Task: estimate the DFT (PBEsol) result for substitutional Te on the Ni site (TeNi) in perovskite LaNiO3 (#167) (7.14% Te).
Answer: electronic density of states near the Fermi level (within about 0.4 eV) 0.352 states/eV per atom, cell spin magnetic moment 0.001 Bohr magnetons and largest atomic spin magnetic moment 0.000 Bohr magnetons